Formula  Symmetry  System  measured  Method  Remark  Result
LaAgO₂  R3̄m, #166  -  -  DFT-r2SCAN  -  shear modulus 23 GPa; Young's modulus 64 GPa
Ga4GeSb2Se  I-42m  (110) surface  -  r²SCAN+rVV10  -  surface energy 0.69 J/m2
D023 MnPd₃(114) slab  I4/mmm, #139  -  -  DFT-r2SCAN  -  adsorption energy of CO by r2SCAN -2.127 eV
3C-GaP  -  -  formation enthalpy = -102.5 kJ/mol (cubic, 298 K)  HSE06+D3  -  energy of formation -0.51 eV/atom
Nb2B3  Cmcm  -  -  r²SCAN+rVV10  -  energy of formation -0.83 eV/atom
Zr₂ZnN  P6₃/mmc, #194  -  -  DFT-r2SCAN  -  shear modulus 80 GPa; Young's modulus 201 GPa
Cu₁₂TaNb₃Te₁₆  I4̄3m, #217  -  -  HSEsol  -  energy of formation -0.39 eV/atom
TmTa₂Fe₉  R3̄m, #166  -  -  DFT-r2SCAN  4f moments left out  largest atomic moment 2.66 μB; magnetisation 1.30 T; size of the spin polarisation at Fermi level 7 %; lead of parallel spins over the best other order 124 meV per magnetic atom
YPtSb  F-43m  -  -  r²SCAN+rVV10  -  bulk modulus 112 GPa
CdZn₂Te₂S  Cmc2₁, #36  -  -  a search for surface states (r²SCAN+rVV10)  may differ on a face or cut of like energy  theoretical reach of empty surface states into the gap 0.00 eV; theoretical reach of filled surface states into the gap 0.00 eV; theoretical part of the gap that surface states fill 0.00 eV
LiIrO3  Pmma  (010) surface  -  DFT-r2SCAN  -  surface energy 1.51 J/m2
CaY2O4  Fd-3m  (310) surface  -  DFT-r2SCAN  -  surface energy 1.35 J/m2
Cr3Si-type V₃As(210) slab  -  -  -  DFT-r2SCAN  -  surface energy 2.47 J/m2
BeB₂C₂(010) slab  Pmmn, #59  -  -  r²SCAN+rVV10  -  semilocal electron affinity 3.33 eV; semilocal ionisation energy 3.71 eV
NaSr₂Si₃O₈(OH)  P1̄, #2  (100)-oriented surface  -  DFT-r2SCAN  -  surface energy 0.62 J/m2
PtZn₂Al  F4̄3m, #216  -  -  DFT-r2SCAN  -  density 10.30 g/cm³; energy above competing phases 189 meV/atom; cohesive energy 3.48 eV/atom; states at Fermi level 0.20 per eV per atom